Simulation summary

LiTl2SrBr5 (space group Cmc21) by HSE06 → calculated smallest direct gap 3.85 eV, calculated E$_{g}$ (with SOC) 3.53 eV, calculated lowest direct bandgap including spin-orbit interaction 3.55 eV
Ca2Al2Sn2O9 (space group Pbcn) by HSE06 → calculated smallest direct gap 4.84 eV, calculated E$_{g}$ (with SOC) 4.84 eV, calculated lowest direct bandgap including spin-orbit interaction 4.84 eV
monoclinic CaP$_{2}$O$_{6}$ (calcium metaphosphate) (space group C2/c, monoclinic) by HSE06 → calculated smallest direct gap 7.60 eV, calculated E$_{g}$ (with SOC) 7.59 eV
trigonal SnYRbCl$_{6}$ (space group P312, trigonal) by HSE06 → calculated smallest direct gap 4.82 eV, calculated E$_{g}$ (with SOC) 4.59 eV, calculated lowest direct bandgap including spin-orbit interaction 4.59 eV
monoclinic ZrPu$_{2}$K$_{2}$Se$_{6}$ (space group C2/m, monoclinic) by HSE06 → calculated smallest direct gap 2.07 eV
orthorhombic LiNaGeBr$_{4}$ (space group Imma, orthorhombic) by HSE06 → calculated smallest direct gap 3.78 eV, calculated E$_{g}$ (with SOC) 3.40 eV
rhombohedral AmMn$_{3}$Ba$_{4}$O$_{12}$ (space group R$\bar{3}$m, rhombohedral) by r2SCAN+U → calculated smallest direct gap 1.24 eV, calculated E$_{g}$ (with SOC) 1.07 eV
triclinic C$_{20}$H$_{20}$Cu$_{5}$N$_{6}$O$_{14}$ (space group P$\bar{1}$, triclinic) by HSE06 → calculated smallest direct gap 3.87 eV
orthorhombic CaAgRb$_{2}$Cl$_{5}$ (space group Cmc2$_{1}$, orthorhombic) by r2SCAN+rVV10 → calculated smallest direct gap 3.58 eV
quadruple perovskite Fe$_{4}$Cu$_{3}$TmO$_{12}$ by r2SCAN+U (remark: 4f levels left out) → calculated smallest direct gap 0.93 eV
rhombohedral YBiB$_{2}$O$_{6}$ (space group R$\bar{3}$, rhombohedral) by GW (G₀W₀@r2SCAN) → calculated smallest direct gap 6.06 eV, QP weight at the VBM 0.79, Z$_{CBM}$ 0.84, calculated E$_{g}$ (with SOC) 5.11 eV, calculated lowest direct bandgap including spin-orbit interaction 5.24 eV
SrMgI4 (space group P2/m) by HSE06 → calculated smallest direct gap 3.97 eV, calculated E$_{g}$ (with SOC) 3.66 eV, calculated lowest direct bandgap including spin-orbit interaction 3.66 eV
Y2S3 (space group Pnma) by HSE06 → calculated smallest direct gap 1.45 eV, calculated E$_{g}$ (with SOC) 1.44 eV; vs expt.: Y2S3 (monoclinic, P21/m): band gap = 2.58 eV
orthorhombic Ba$_{3}$GeTe$_{4}$ (space group Pmn2$_{1}$, orthorhombic) by HSE06 → calculated smallest direct gap 2.49 eV, calculated E$_{g}$ (with SOC) 2.05 eV, calculated lowest direct bandgap including spin-orbit interaction 2.26 eV
InP3O9 (space group Cc) by HSE06 → calculated smallest direct gap 6.62 eV, calculated E$_{g}$ (with SOC) 6.62 eV; vs expt.: InP3O9 (phase not stated): band gap = 5.6 eV
SrV2O(PO4)2 (space group Pnma) by HSE06 → calculated smallest direct gap 2.43 eV